When intermetallic Pt2PdGa [Fmmm] is calculated with MACE-MPA-0 (machine-learned potential) (remark: without LO-TO splitting), the maximum zone-center phonon frequency (no LO-TO splitting) is 225 cm-1. When CdGeIn4O8 [R3m] is calculated with rMS-RPBEl, the formation energy is -1.2 eV per atom. We ran PET-OMat-S+D3(BJ) (machine-learned potential) on NaBeAs [P4/nmm] and found that its formation energy is -0.4 eV per atom. When intermetallic NiCuAl2 [I-4m2] is calculated with HSE06 hybrid DFT, the computed VBM–CBM gap is 0.0 eV. We ran DFT-LDA on NaGaO2 (sodium gallium oxide) [I-42d] and found that its formation energy is -2.0 eV per atom. We ran vdW-DF on intermetallic MnFeZn4 [P4/mmm] ([100] axis strained uniaxially by -0.8%) and found that its computed VBM–CBM gap is 0.0 eV. We ran GFN1-xTB (tight binding) on AlGa2BP4 [P3m1] and found that its min. optical phonon freq. at Γ (imag. as negative) is 64.21 cm-1. When CeCuOSe [P4/nmm] is calculated with PBEsol+SOC, the electronic DOS in a window of about ±0.2 eV centered on the Fermi energy is 1.479 states/eV per atom, the largest single-site spin moment (m_max) is 0.832 μ_B and the largest magnitude of the atomic orbital moment μL is 0.780 μ_B.